First-principles data

With r2SCAN meta-GGA, we obtain for an O vacancy with added H near the interface of Al2SiO5 on GaN(0001) (1.1 Å into the amorphous Al2SiO5 from interface 2, the N face, (000-1), of GaN against Al2SiO5) (remark: one site in one model; a lower structure may be missing; the passivant doesn't stay bonded at the defect; includes a wider rearrangement of the stack; its depth differs with its charge; not checked against measurements) a binding energy of H relative to an interstitial H 2.8 Å into the amorphous Al2SiO5, EF at the valence-band maximum of GaN (positive = bound) of -0.11 eV and an E_bind(H) referenced to H interstitial 2.8 Å deep in a-Al2SiO5, EF = (EV + EC)/2 of GaN, positive for binding of -0.11 eV.